[r²SCAN+rVV10] amorphous (ZnO)₀.₆₅(GeO₂)₀.₂₅(WO₃)₀.₁ (remark: a learned potential made the glass): isochoric specific heat capacity from harmonic phonons at 100 K = 0.216 kJ/(kg K), isochoric specific heat capacity from harmonic phonons at 150 K = 0.303 kJ/(kg K), isochoric specific heat capacity from harmonic phonons at 200 K = 0.368 kJ/(kg K), isochoric specific heat capacity from harmonic phonons at 250 K = 0.417 kJ/(kg K), isochoric specific heat capacity from harmonic phonons at 300 K = 0.454 kJ/(kg K), isochoric specific heat capacity from harmonic phonons at 400 K = 0.503 kJ/(kg K)
[r²SCAN+rVV10] amorphous Si₀.₉₁Sr₀.₀₉O₀.₅₈₈N₀.₈₈₂ (remark: a learned potential made the glass): isochoric specific heat capacity from harmonic phonons at 500 K = 0.873 kJ/(kg K), isochoric specific heat capacity from harmonic phonons at 600 K = 0.934 kJ/(kg K)